formula & space group & case & theory & remark & result \\
\hline
the gas-phase dissociation PdF(acac)⁻ → PdF + acac⁻ & - & acac: acetylacetonato & ωB97M-V//ωB97X-D3(BJ) & not checked against measurements & 0 K dissociation energy 2.17 eV \\
O diffusion along the coincidence interface of Cu(111) with O-terminated α-quartz SiO2(0001) & - & matched at 4:1 surface cells, rotated by 0°, SiO2 strained by 2.8% and 2.8% & RPBE & the same calculation in r2SCAN missed its lab check; an idealized interface; may depend on the cell's width & Arrhenius activation energy for diffusion along [1$\bar{2}$1], including any point-defect formation term 0.89 eV; activation energy in the easiest direction minus the bulk value 0.42 eV; effective boundary activation energy with segregation, Q$_{gb}$ + E$_{seg}$, minus the bulk activation energy (lowest-Q direction) -0.61 eV \\
HCOOH(ads) → CHOH(ads) + O(ads) on acetylacetonate-covered Rh(111) (1.9 ligands/nm²) & - & 1.57 nm² cell, acac: acetylacetonate & harmonic transition-state theory on r²SCAN+rVV10//rev-vdW-DF2 & the same calculation in rev-vdW-DF2 missed its lab check on clean surfaces' barriers; the barrier may be too high, as the path starts above the reactants' lowest state; the slab's lower magnetic state isn't used & decadic logarithm of the forward rate coefficient in s⁻¹ at 200 °C 0.7; decadic logarithm of the forward rate coefficient in s⁻¹ at 300 °C 2.7; decadic logarithm of the forward rate coefficient in s⁻¹ at 400 °C 4.2; log10 of the site-normalized backward rate constant in s⁻¹ at unit coverages, 300 °C 4.5; common logarithm of the reaction probability per surface collision from the gas phase at 300 °C, layer blocking not included -5.5 \\
amorphous In-Ga oxide (In:Ga = 1:5) & - & O atom (bonded to 3 Ga at 1.82 to 1.88 Å) (the higher in coupling of 2 such), defect-free, quenched sample 4 & r2SCAN & such values missed their lab check; a learned potential made the glass & ¹⁷O NMR quadrupolar coupling parameter C_Q 5.26 MHz; EFG asymmetry parameter η 0.51 \\
indium monophosphide & - & hafnium dopant on an indium site, charge +1 & r2SCAN & such values missed their lab check, which had only other elements; one k-point can split like atoms by about 0.3 eV & average change in phosphorus 2p binding energy from its perfect-crystal value for 4 atoms 2.5 Å from the defect center (initial-state approximation) 0.13 eV; average change in indium 3d binding energy from its perfect-crystal value for 12 atoms 4.2 Å from the defect center (initial-state approximation) 0.33 eV \\
Ru(PhEt)(chd) adsorbed on Ru(0001) precovered with 7.5 CO per nm² & - & 1.59 nm² cell, PhEt: ethylbenzene, chd: 1,3-cyclohexadiene & r²SCAN+rVV10//rev-vdW-DF2 & the same calculation in rev-vdW-DF2 missed its lab check on clean surfaces & surface binding energy of the adsorbate, E$_{b}$ (negative if bound) -2.35 eV; ΔE$_{ads}$ relative to the clean surface (positive = weaker adsorption) 0.04 eV \\
Al vacancy near the interface of pseudomorphic Al$_{0.25}$Ga$_{0.75}$N on GaN(0001) & - & 6.1 Å into the Al0.25Ga0.75N from interface 2, the N face, (000-1), of GaN against Al0.25Ga0.75N, at a site bonded to 4 N & HSE06 & one site in one model; a broken-symmetry spin state & M$_{tot}$ (spin) for charge state +1 0.00 μB; minimum nitrogen–nitrogen separation across the vacancy in the +1 charge state 3.54 angstrom; largest local magnetic moment by Hirshfeld analysis, on N, charge state +1 -0.76 μB \\
reaction Al(Me-amd)Cl* → Al(Me-amd)* + Cl* on Al-terminated Ni2Al3(10-11) & - & Me-amd: N,N'-dimethylacetamidinate & rev-vdW-DF2 & this method puts whole depositions too far uphill & reaction energy relative to isolated adsorbed species, without coadsorbate interactions 0.20 eV \\
In-Ga-O in the amorphous phase (In:Ga at. ratio 3:1) & - & O atom (bonded to 4 In at 2.18 to 2.35 Å), defect-free, quenched sample 6 & r2SCAN & such values missed their lab check; a learned potential made the glass; the sign means little, as η is near 1 & ¹⁷O NMR quadrupolar coupling parameter C_Q 2.36 MHz; EFG asymmetry parameter η 0.90 \\
β-phase Si$_{3}$N$_{4}$(0001) with mixed surface termination, 6.0 NH$_{2}$ plus 6.0 NH per nm² & - & etch step (*N)2SiF2 + HF(g) + NH3(g) → (*N)SiF3 + *NH + NH3(g) (HF breaking the Si-N back bond, with NH3 as the proton's relay; once the site has reacted with 1 HF; the site also has a dative bond to *NH2), 1.50 nm² cell & r²SCAN+rVV10 & not checked against measurements; a better way to the gas may need less & desorption energy (E$_{des}$) of the gas-phase product 0.38 eV \\
the reaction SiCl3N(CH3)2* → SiCl2N(CH3)2* + Cl* on Mo/Si-terminated tetragonal MoSi2(110) & - & - & harmonic transition-state theory on RPBE//rev-vdW-DF2 & no saddle was found on the path; the reactant is unbound in this method, so this means little & decadic logarithm of the forward rate coefficient in s⁻¹ at 200 °C 13.0; decadic logarithm of the forward rate coefficient in s⁻¹ at 300 °C 13.1; decadic logarithm of the forward rate coefficient in s⁻¹ at 400 °C 13.1 \\
non-crystalline In–Ga–Zn oxide with [In]:[Ga]:[Zn] = 1:3:6 & - & O atom (bonded to 1 Ga and 2 Zn; 3.63 Å from the defect) at interstitial H (charge +1; as a hydroxyl; nearest metals Ga at 2.2 Å, Zn at 2.3 Å, Zn at 2.3 Å, Zn at 2.7 Å and Zn at 2.8 Å) & HSE06 on r²SCAN geometries & such values missed their lab check; a learned potential made the glass; includes a lasting rearrangement of the glass & ¹⁷O NMR quadrupolar coupling parameter C_Q 5.73 MHz \\
rock-salt lead monoselenide & Fm$\bar{3}$m & chlorine interstitial, with the pure elements as reservoirs & rev-vdW-DF2 with HSE06 band edges & a lower state may be missing; not checked against measurements & defect formation enthalpy with the Fermi energy at midgap 0.73 eV; stable charge state q at midgap E$_{F}$ -1 e \\
an O vacancy near the interface of HfO2 on GaAs(110) & - & 4.2 Å into the amorphous HfO2 from interface 1, the upper (110) face of GaAs against HfO2, at a site bonded to 4 Hf & HSE06 & one site in one model; one charge is only metastable; the glass itself may hold the carrier; includes a wider rearrangement of the stack; this method missed its lab check & vertical transition level relative to the valence band maximum of GaAs, q = -1 → 0 0.64 eV; relaxation energy after the vertical transition from charge -1 to 0 0.78 eV; configuration coordinate displacement ΔQ for the 0/-1 transition 3.9 amu^½ Å \\
non-crystalline In–Ga–Zn oxide with [In]:[Ga]:[Zn] = 3:2:1 & - & O atom (bonded to 2 In and 1 Ga; 3.05 Å from the defect) at an O vacancy (charge 0; the missing O was bonded to 3 In and 1 Ga; nearest metals In at 1.9 Å, In at 2.1 Å, In at 2.4 Å, Ga at 2.4 Å and Ga at 3.7 Å) & r2SCAN & such values missed their lab check; a learned potential made the glass; it may ionize in a larger cell & ¹⁷O NMR quadrupolar coupling parameter C_Q 5.06 MHz; EFG asymmetry parameter η 0.44 \\
amorphous fluorinated silicon oxide (SiOF) with 7 at.% fluorine (simulation cell Si$_{36}$F$_{8}$O$_{68}$) & - & reaction Si-O + HBr → Si-Br + H-O of one molecule with one Si-O bond, at one 1.62 Å bond picked for a low transition state, with the attacked Si bonded to 1 F and 3 O, and the leaving O to 2 Si at an angle of 133° to the bond, in the product & r²SCAN+rVV10 & the glass is a bond-switching model & interatomic distance from the attacked Si center to the leaving-group O 3.25 angstrom; r(Si_attacked–Br_molecule) 2.18 angstrom; distance between the attacking molecule's bromine and the transferring hydrogen 3.34 angstrom; distance between the leaving O and the transferred H 0.96 angstrom \\
clean monoclinic ZrO$_{2}$($\bar{1}$11) & - & ordered monolayer of the thiol C7H8S (R-SH → RS* + H*, R = benzyl, H* on a surface anion), 2.25 molecules per nm², 1 per cell & optB88-vdW on rev-vdW-DF2 geometries & not checked against measurements & reaction energy per molecule relative to the uncoated surface and gas-phase molecules (negative = favorable) -2.08 eV \\
the reaction N2H4* + F* → NH2NH* + HF* on Hf/N-terminated HfN(100) & - & - & harmonic transition-state theory on RPBE//rev-vdW-DF2 & freeing the products takes more than this barrier; a lower minimum lies just before the saddle; probably too high; no saddle, and the path may rise further; a reactant or product has no intact minimum & log10 of the site-normalized forward rate constant in s⁻¹ at unit coverages, 200 °C -0.4; log10 of the site-normalized forward rate constant in s⁻¹ at unit coverages, 300 °C 2.1; log10 of the site-normalized forward rate constant in s⁻¹ at unit coverages, 400 °C 4.0 \\
splitting of the silicon model compound Si(OH)$_{3}$-SiH$_{2}$SiH$_{3}$ at the Si-Si bond by the HF$_{2}$⁻ anion in water & - & 3 further explicit waters, etchant at 1 mol/L, associative path & B3LYP-D4/C-PCM & this method missed its lab check & Gibbs free energy at 25 °C of the upper point relative to the lower point (points taken from the ωB97M-V barrier) 52.1 kJ/mol \\
gas-phase reaction of CrO$_{2}$Cl$_{2}$ with CH$_{3}$CH(CH$_{3}$)OH giving CrO$_{2}$(CH$_{3}$CH(CH$_{3}$)O)Cl and HCl & - & - & ωB97M-V//ωB97X-D3(BJ) & this method missed its lab check on activation energies & enthalpy barrier at 298 K with respect to the free reactants on the singlet potential energy surface 48.2 kJ/mol \\
elemental silicon & - & gold-nitrogen pair (Au$_{\mathrm{Si}}$–N$_{\mathrm{Si}}$), net spin 2 μB at charge 0 and 1 μB at charge -1 & HISS & the spin is unsure; this method missed its lab check & (−/0) defect level above the top of the valence band 0.92 eV; (−/0) defect level below the bottom of the conduction band 0.50 eV \\
zirconium(IV) carbide & Fm$\bar{3}$m & in shear on (111) along [11-2], other stresses relaxed & r2SCAN & - & true stress in shear at 1.4% strain 2.47 GPa; true stress in shear at 3.5% strain 6.25 GPa; true stress in shear at 7% strain 12.6 GPa; true stress in shear at 10.5% strain 18.8 GPa; true stress in shear at 14% strain 24.7 GPa \\
α-cristobalite SiO2(101) with 4.9 single silanols per nm² & - & band of the O-H stretch of OH bonded to Si (one mode per cell) at the reacting site after the step O-HfI3* + H2O → O-HfI2(OH)* + HI (earlier: HfI4 binds at O-H and loses I as HI), 1.6 nm² cell & PBEsol & not checked against measurements; the product may have lower forms & out-of-plane IR intensity per cell 1.4 km/mol \\
a Si dangling bond (backed by two Si and one O) near the interface of SiO2 on Si(001) (model 3) & - & 0.7 Å into the Si from interface 2, total charge 0, reaction: Si-H + HF → Si-F + H2 & r2SCAN & one path at one site in one model; an end point may not be fully relaxed; the path dips below its end; the products have a lower arrangement; not checked against measurements & reverse reaction barrier 1.47 eV; total-energy change from initial to final state -0.24 eV \\
SiCl$_{4}$* → SiCl$_{3}$* + Cl* on NiSi(111) (Ni/Si-terminated) with 1.3 nm⁻² of preadsorbed N,N'-diisopropylacetamidinate & - & 1.54 nm² cell, iPr-amd: N,N'-diisopropylacetamidinate & harmonic transition-state theory on r²SCAN+rVV10//rev-vdW-DF2 & the same calculation in rev-vdW-DF2 missed its lab check on clean surfaces' barriers; DFT didn't follow the whole path; may be too fast, as any rise to the separated fragments isn't counted & decadic logarithm of the forward rate coefficient in s⁻¹ at 200 °C 6.6; decadic logarithm of the forward rate coefficient in s⁻¹ at 300 °C 7.5; decadic logarithm of the forward rate coefficient in s⁻¹ at 400 °C 8.2; common logarithm of the reaction probability per surface collision from the gas phase at 300 °C, layer blocking not included -4.4 \\
the gas-phase protolysis Ir(Me-amd)(CO)2 + CH3OH → Ir(CH3O)(CO)2 + HMe-amd & - & HMe-amd: N,N'-dimethylacetamidine, Me-amd: N,N'-dimethylacetamidinate & PBE0-D3(BJ)//ωB97X-D3(BJ) & the same calculation in ωB97M-V missed its lab check on transition metals' reaction enthalpies & 298 K reaction enthalpy 125.8 kJ/mol \\
amorphous In-Ga-Zn oxide (In:Ga:Zn = 2:3:1) & - & O atom (bonded to 3 In and 1 Zn at 2.13 to 2.23 Å), defect-free, quenched sample 5 & HSE06 on r²SCAN geometries & such values missed their lab check; a learned potential made the glass & ¹⁷O NMR quadrupolar coupling parameter C_Q 2.85 MHz \\
amorphous Ga2O3 & - & reaction Ga-O + H2 → Ga-H + H-O of one molecule with one Ga-O bond, at one 1.84 Å bond picked as typical, with the attacked Ga bonded to 5 O, and the leaving O to 3 Ga at angles of 99° and 129° to the bond, with the molecule beside it, before it reacts & r²SCAN+rVV10 & a learned potential made the glass & Bader charge on the attacked Ga atom 1.94 e; net Bader charge on the departing O -1.28 e; Bader charge on the attacking H atom of the molecule 0.03 e; Bader effective charge of the H atom that undergoes transfer -0.03 e \\
ferroelectric lithium metatantalate & - & nickel dopant on a lithium site, with the pure elements as reservoirs & rev-vdW-DF2 with HSE06 band edges & not checked against measurements & defect formation enthalpy with the Fermi energy at midgap 2.87 eV; stable charge state q at midgap E$_{F}$ 1 e \\
Al(N(CH$_{3}$)$_{2}$)2(ads) + ZrF$_{4}$(ads) → Al(N(CH$_{3}$)$_{2}$)2F(ads) + ZrF$_{3}$(ads) on Al-terminated D0₂₃-ZrAl$_{3}$(110) & - & - & rev-vdW-DF2 & - & TS Zr···F distance (bond cleavage) 2.49 angstrom; r(Al···F) of the newly forming bond in the transition structure 2.29 angstrom; transition-state imaginary-mode wavenumber with immobile slab atoms, sign dropped 159 cm^-1; Q$_{ads}$^TS (Bader, net) -1.89 e; ΔZPE‡ (forward) -0.01 eV \\
polar orthorhombic (Pca21) Hf0.5Zr0.5O2 with Y on 6.25% of the cation sites and H on 3.12% of the anion sites & - & stress-free, one quasi-random Hf15Zr15Y2O62H2 cell & r²SCAN+rVV10 & not checked against measurements & a lattice parameter 5.258 angstrom; lattice parameter b 5.053 angstrom; cell length c 5.084 angstrom \\
Be substituting for Ru in amorphous Ru$_{72}$B$_{28}$ & - & mean over sites & RPBE on r²SCAN geometries & the same calculation in r2SCAN missed its lab check; a learned potential made the glass; sites were chosen for an easy hop of the host's atom & Q − Q$_{self}$ for the vacancy hop, with Ru as the self-diffusing atom (barrier difference less binding) -0.03 eV \\